Simulation summary

amorphous 76SnO<sub>2</sub>–13ZnO–11GeO<sub>2</sub> (mol%) by r2SCAN+rVV10 (remark: a learned potential made the glass; this method failed its lab check; its conductivities tend to be low) => Allen-Feldman thermal conductivity at 600 K 0.911 W m-1 K-1
amorphous 60.6HfO<sub>2</sub>–14.3Al<sub>2</sub>O<sub>3</sub>–25.1ZrO<sub>2</sub> (mol%) by r2SCAN+rVV10 (remark: a learned potential made the glass; this method failed its lab check; its conductivities tend to be low) => Allen-Feldman thermal conductivity at 100 K 0.401 W m-1 K-1, Allen-Feldman thermal conductivity at 150 K 0.580 W m-1 K-1, Allen-Feldman thermal conductivity at 200 K 0.718 W m-1 K-1, Allen-Feldman thermal conductivity at 250 K 0.821 W m-1 K-1, Allen-Feldman thermal conductivity at 400 K 0.991 W m-1 K-1, Allen-Feldman thermal conductivity at 500 K 1.04 W m-1 K-1